| compound | symmetry | case | functional | remark | result |
|---|---|---|---|---|---|
| Mg2Cd6S3Se5 | Cm, #8 | Sb at the Mg position (SbMg) (site 1 of 2), 1 in 4 | HSE06 hybrid DFT | doubtful: the moment doesn't fit the electron count, so bands are partly filled on this k-mesh | computed largest spacing between adjacent energy levels near the Fermi level 0.268 eV; computed highest occupied to lowest unoccupied eigenvalue gap 0.000 eV; cell spin magnetic moment 0.500 μB; largest on-site spin moment 0.230 μB |
| Co3Pd | P63/mmc, #194 | - | HISS | doubtful: the cells may be in different spin or electronic states, so their differences needn't come from the stated change | largest on-site spin moment 2.093 μB |
| Mg4CuZn | I422, #97 | (100) surface, 6.5 Å film | GGA-PBEsol | - | surface energy 1.04 J/m2 |
| YAl6 | P4/nbm | Sr substituting for Y, 1 in 4 | MGGAC | - | DOS within ~0.4 eV of EF 0.245 states/eV per atom |
| Ca2Ag4Al5 | Fmmm, #69 | Zn at the Al position (ZnAl) (site 3 of 3), 1 in 15 | PET-OMat-S (machine-learned potential) | - | substitutional energy -0.04 eV |
| Cd2Zn3Hg3S2Te6 | C2 | - | r2SCAN meta-GGA | - | orientationally averaged effective hole mass (harmonic average) 0.152 m₀; formation energy referenced to the Pmm2 phases of CdHg3STe3 and CdZn3STe3 1.125 meV/atom |
| BaYZn2Ge2 | P-3m1, #164 | (11-20) surface, 4.2 Å film | r2SCAN+SOC | - | DOS within ~0.2 eV of EF 0.845 states/eV per atom |
| LaAgZn2 | Fm-3m, #225 | neutral Zn-site vacancy (VZn), 32-atom cell | GGA-PBEsol | - | DOS within ~0.4 eV of EF 0.519 states/eV per atom |
| Ca3SnF2 | Cmcm, #63 | Na at the Ca position (NaCa) (4-fold site), 1 in 12 | r2SCAN+D3(BJ) | - | substitutional energy 1.45 eV |
| PdIn | P6/mmm, #191 | - | r2SCAN meta-GGA | - | a-axis lattice constant 5.607 Å; lattice parameter c 4.477 Å |
| InAlAsSb | P3m1 | neutral As-on-In antisite, 36-atom cell | r2SCAN meta-GGA | - | average nearest-neighbor outward relaxation at the defect site -0.010 Å; displacement d_max of the most displaced host atom 0.040 Å |
| TaCo2Al5 | I4/mmm | neutral Ta vacancy, 40-atom cell | MS-B86bl | - | DOS within ~0.4 eV of EF 0.302 states/eV per atom |
| Te5S | P1, #1 | - | DFT-LDA | - | compression modulus 35 GPa |
| In3Te | Pnma, #62 | (001) surface, 12.9 Å film | r2SCAN meta-GGA | - | E_vac − EF 3.98 eV |
| Ga7AlP8 | R3m, #160 | neutral P-site vacancy (VP) (site 1 of 8), 48-atom cell | DFT-LDA | doubtful | cell spin magnetic moment 0.235 μB; largest on-site spin moment 0.021 μB |
| CuNi3Sn2Sb | Cm | (010) surface, 6.0 Å film | SevenNet-l3i5 (machine-learned potential) | - | surface energy 1.03 J/m2 |